[r²SCAN+rVV10 and r²SCAN] HgBeTe2 [P-4m2, #115]: position of the strongest infrared absorption band = 383 cm-1, integrated intensity of the strongest infrared absorption band = 746 km/mol, total IR intensity = 1151 km/mol, ωLO,max = 452 cm-1